First-principles data

| Crystal | System | Functional | Remark | +3/+1 trap level above the valence band edge of amorphous Al$_2$O$_3$ [eV] |
|---|---|---|---|---|
| V_O + H near the interface of a-Al$_2$O$_3$ on a-SiO$_2$ | 2.1 Å into the amorphous Al2O3 from interface 1 | HSE06 | one site in one model; the passivant doesn't stay bonded at the defect; an unsure charge correction; its depth differs with its charge; this method missed its lab check | 2.29 |